Simulation summary

We ran r²SCAN on a gamma-magnesium silver antimonide(110) slab (t$_{film}$ = 11.4 Å) (remark: doubtful: it includes the strain energy of another functional's geometry) and found that its surface energy per unit area is 0.69 J/m^2.
We ran PET-OMat-S (machine-learned potential) on a cubic strontium fluoride(111) slab (t$_{film}$ = 13.5 Å) and found that its surface energy per unit area is 0.36 J/m^2. Experimentally, it has a surface energy of 0.356 J/m² (single crystal, (111) face, cleavage).
When a W$_2$NbCN$_2$(100) slab (space group C2, No. 5) (t$_{film}$ = 9.1 Å) is calculated with PBEsol, the surface energy per unit area is 3.41 J/m^2.
We ran PBE on a β-silicon nitride(0001) slab (t$_{film}$ = 4.4 Å) and found that its surface energy per unit area is 2.81 J/m^2. Experiment gives Si3N4 (phase not stated) a mean surface energy of 1.8 J/m² (clean powder surface).
When a Zn$_2$AsI(11$\bar{2}$0) slab (space group P3m1, No. 156) (t$_{film}$ = 6.2 Å) is calculated with PET-MAD-S 1.6 (machine-learned potential), the surface energy per unit area is 0.32 J/m^2.
We ran PBEsol on the (11-20) surface of Mg2SSe (space group R-3m) (9.4 Å film) and found that its surface energy per unit area is 0.92 J/m^2.
We ran SevenNet-l3i5+D3(BJ) (machine-learned potential) on a GeSiN$_2$O(010) slab (space group Cm, No. 8) (t$_{film}$ = 9.0 Å) and found that its surface energy per unit area is 2.16 J/m^2.
When the (001) surface of rutile TiO2 (space group P42/mnm) (4.5 Å film) is calculated with PBE, the surface energy per unit area is 1.88 J/m^2. As measured, TiO2 (rutile, P42/mnm) has a mean surface energy of 2.2 J/m² (anhydrous surface).
We ran PBE+D3(BJ) on a GeSiO$_4$(010) slab (space group Cmmm, No. 65) (t$_{film}$ = 12.3 Å) (remark: doubtful: it includes the strain energy of another functional's geometry) and found that its surface energy per unit area is 1.31 J/m^2.
When the (001) surface of Al4GeO8 (space group C2/m) (15.2 Å film) is calculated with PBE+D3 (remark: doubtful: it includes the strain energy of another functional's geometry), the surface energy per unit area is 2.03 J/m^2.
We ran optB88-vdW on a FeMoP(010) slab (space group Pnma, No. 62) (t$_{film}$ = 5.5 Å) (remark: doubtful: it includes the strain energy of another functional's geometry) and found that its surface energy per unit area is 3.03 J/m^2.
When the (100) surface of NbGa3 (space group I4/mmm) (9.4 Å film) is calculated with PBEsol, the surface energy per unit area is 1.77 J/m^2.
When the (110) surface of WMoGeSi3 (space group P4mm) (4.6 Å film) is calculated with PW91 (remark: doubtful: it includes the strain energy of another functional's geometry), the surface energy per unit area is 1.94 J/m^2.
When a WTiO$_4$(100) slab (space group I$\bar{4}$m2, No. 119) (t$_{film}$ = 5.8 Å) is calculated with r²SCAN, the surface energy per unit area is 1.40 J/m^2.
When the (11-20) surface of PbSnSSe (space group R3m) (8.4 Å film) is calculated with PET-OMat-S (machine-learned potential), the surface energy per unit area is 0.17 J/m^2.
We ran PBE on the (001) surface of CdSnO3 (space group C2/m) (21.6 Å film) and found that its surface energy per unit area is 0.83 J/m^2.